Simulation summary

PET-OMAD-S+D3(BJ) (machine-learned potential) predicts that a freestanding sheet of orthorhombic ZrSnS4 (space group Pmc21) (N = 2 layers) has a cleavage energy Ecl of 0.58 J m-2. v2-sregTM predicts that a (0 0 1) slab of tetragonal BaMoO4 (thickness t = 6.3 Å) has an ionization potential of 6.88 eV. MACE-MPA-0 (machine-learned potential) predicts that tetragonal Ag2GaBO4 (space group I-4) has an average volume per atom of 11.7 Å3/atom. LDA predicts that the H_i[0] defect in hexagonal Sc6ZnBi2 (space group P-62m) (27-atom supercell) has a DOS near EF (about ±0.4 eV) of 1.288 states/eV per atom. BEEF-vdW gives a (1 1 0) slab of orthorhombic Ti2ZnGe3 (space group Amm2) (thickness t = 7.7 Å) a work function of 4.40 eV. r2SCAN predicts that a (11-20) slab of hexagonal Ru7Co (space group P-6m2) (thickness t = 5.4 Å) (remark: doubtful) has a surface energy σ of 3.33 J m-2. PBEsol gives tetragonal AuIn8 (space group I4/mmm) a DOS near EF (about ±0.2 eV) of 0.423 states/eV per atom. r2SCAN predicts that a freestanding sheet of orthorhombic GaAlS3 (space group Cmc21) (number of layers: 1) has a theoretical Eg of 3.42 eV. r2SCAN predicts that orthorhombic Cd3Hg2Te5 (space group Imm2) has a theoretical Eg of 0.40 eV. HISS predicts that a (1 1 0) slab of tetragonal V8Au (space group I4/mmm) (thickness t = 18.8 Å) has a work function of 4.56 eV. SOGGA predicts that a freestanding sheet of monoclinic Ta2Te2Se (space group C2/m) (N = 2 layers) has a DOS near EF (about ±0.2 eV) of 0.412 states/eV per atom. mBEEF gives a (10-10) film of Ti2Ge (about 12 Å thick, with W for the outermost Ti) a work function of 4.65 eV. r2SCAN predicts that a neutral N interstitial in Ca2MnPt4Ga3 (space group P-4m2) (30-atom cell) (remark: doubtful: the result may have an error that comes from the set-up or the analysis) has a largest on-site spin moment of 4.061 Bohr magnetons. LDA predicts that monoclinic ZrNbV4Ir2 (space group Pm) has a DOS near EF (about ±0.4 eV) of 0.881 states/eV per atom. LAK gives tetragonal MgAg2SnTe4 (space group I-42m) a theoretical Eg of 0.60 eV. HSE06 gives a (11-20) slab of rhombohedral RbNbCl6 (space group R-3) (thickness t = 4.7 Å) a surface energy σ of 0.02 J m-2. PBEsol gives the Cu_Pd[0] defect (site 1 of 5) in tetragonal MnPd14Cu (space group P4/mmm) (32-atom supercell) a DOS near EF (about ±0.4 eV) of 1.292 states/eV per atom, a spin polarization ratio near the Fermi energy of 5.13 %, a net magnetic moment of the simulation cell (spin only) of 10.46 Bohr magnetons and a largest on-site spin moment of 3.896 Bohr magnetons. SevenNet-0 (machine-learned potential) predicts that tetragonal Nb2WSi2 (space group P4/mbm) has a Voigt–Reuss–Hill shear modulus of 45.90 GPa, a Young's modulus (Voigt–Reuss–Hill average) of 127.2 GPa, an elastic constant C11 of 242.0 GPa, an elastic constant C12 of 154.0 GPa, an elastic constant C13 of 166.8 GPa and an elastic constant C33 of 206.1 GPa. PET-MAD-S 1.6 (machine-learned potential) gives tetragonal In4GaAs4N (space group I4/m) a formation energy of 0.02 eV atom⁻¹. LDA gives Pd substituting for Si (site 1 of 2) in keatite (SiO2) (space group P43212) (1 in 12) a net magnetic moment of the simulation cell (spin only) of 2 Bohr magnetons and a largest on-site spin moment of 0.804 Bohr magnetons. rVV10 gives monoclinic PtNb2Te6 (space group C2/m) an average volume per atom of 28.3 Å3/atom. sX-LDA predicts that Zn substituting for Al (12-fold site) in ZrRhAl5 (space group P4/mmm) (10% Zn) has a DOS near EF (about ±0.4 eV) of 0.225 states/eV per atom. r2SCAN gives a (1 0 0) slab of orthorhombic Cd2Zn3S3Se2 (space group Imm2) (thickness t = 7.9 Å) a surface energy σ of 0.43 J m-2. LDA gives a (1 1 0) slab of tetragonal Ba3Mg2Zn (space group P4/mmm) (thickness t = 11.6 Å) a work function of 1.19 eV.